Within HSE06, K4Au2PBi (space group Amm2, orthorhombic) (-1% uniaxial strain along [100]) is found to have a longest distance from K to its first shell of neighbours of 4.212 Å and a mean transverse strain of 0.264 %.